First-principles data

WSe$_3$ (Cmcm, no. 63) by rSCAN => calculated band gap E$_g$ 0.00 eV